Simulation summary

r²SCAN gives a Ga atom (bonded to 4 O; 2.80 Å from the defect) at an O vacancy (charge 0; the missing O was bonded to 3 Ga; nearest metals Ga at 1.7 Å, Ga at 1.9 Å, Ga at 2.4 Å, Ga at 2.8 Å and Zn at 3.3 Å) in a-InGaZnO4 obtained at a quenching rate of 3 K ps⁻¹ (remark: not checked against measurements; a learned potential made the glass; with the core hole its sign may differ) an initial-state chemical shift of the Ga 1s binding energy from its mean in the defect-free film of -0.03 eV and a defect-induced initial-state shift in the Ga 1s binding energy of the same atom of 0.01 eV.